formula	space group	functional	calculated widest gap near the Fermi level [eV]	calculated gap between filled and empty levels [eV]
Ag4TeO4S	#198	HSE06	1.822	1.822
Sc6WO12	R-3	HSE06	4.602	4.602